Simulation summary

Compound  Symmetry  Theory  Magnetic anisotropy constant K [MJ/m³]  Magneto-crystalline anisotropy energy E_MCA [meV per magnetic atom]
RbFeF4  #57  r2SCAN + spin-orbit coupling  0.039  0.023
Hf2Ni3Rh3  #47  r2SCAN + spin-orbit coupling  0.15  0.026
NiIr4ZnGa2  #123  r2SCAN + spin-orbit coupling  0.36  0.24
Gd2TeS2  #164  r2SCAN + spin-orbit coupling  0.077  0.032
GdAg2InO4  #164  r2SCAN + spin-orbit coupling  0.19  0.15
Mn2Co4Ga2C  I4/mmm  r2SCAN + spin-orbit coupling  -0.056  -0.0059
Ni3Cu4Zn  #12  r2SCAN + spin-orbit coupling  0.023  0.0064
NaFe(SO4)2  C2/m  r2SCAN + spin-orbit coupling  0.059  0.054
MnNi2Cu  P4/mmm  r2SCAN + spin-orbit coupling  -0.80  -0.077
Zr4CoRu3  #123  r2SCAN + spin-orbit coupling  0.010  0.0088
CaCoPdSi2  I-4m2  r2SCAN + spin-orbit coupling  0.058  0.030
Sc2NbMn5B2  #127  r2SCAN + spin-orbit coupling  -0.64  -0.11